{"compound": "Pa3Ni4Si4", "space_group": "Immm", "method": "DFT (r2SCAN)", "unscreened plasma energy of free electrons [eV]": 2.07, "least unscreened plasma energy over polarisations [eV]": 1.86, "lowest plasmon [eV]": 16.85, "sunlight absorbed by an opaque piece [%]": 46, "daylight through a 10 nm film [%]": 22, "width of hyperbolic range [eV]": 0.00}
{"compound": "Ca2 Pd1 Pt3 Sb4", "space_group": "P-4m2", "method": "DFT (r2SCAN)", "states at Fermi level with spin-orbit coupling [per eV per atom]": 0.44}